Compound & System & Theory & Remark & Bi 4f core-level binding energy shift relative to substitutional Bi on the Ge site in charge state +1 [eV] & Initial-state Bi 4f binding-energy shift with respect to the Bi_Ge defect with charge +1 [eV] & Core-hole screening contribution to the Bi 4f binding-energy shift with respect to substitutional Bi_Ge with charge +1 [eV] \\
\hline
α-germanium & In$_{\mathrm{Ge}}$-Bi$_{\mathrm{Ge}}$, at the measured lattice, charge 0, atom: Bi with 3 Ge at 2.67 Å and 1 In at 2.81 Å, part of the defect & r²SCAN ΔSCF & such values missed their lab check, which had only other elements; one k-point can split like atoms by about 0.3 eV; the frozen core may make Bi's shifts too large & -0.52 & -0.54 & 0.02 \\